Calculated properties

vanadium iron silicide (V5FeSi2) (space group P-4m2) by r²SCAN → average volume of vanadium atoms by Bader partitioning 10.5 Å^3, average volume of iron atoms by Bader partitioning 13.2 Å^3, average volume of silicon atoms by Bader partitioning 16.3 Å^3
intermetallic Ba3In4Sn4 (space group Immm) by r²SCAN → absorptive part of the interband relative permittivity at 3 eV 15, absorptive part of the interband relative permittivity at 5 eV 4.3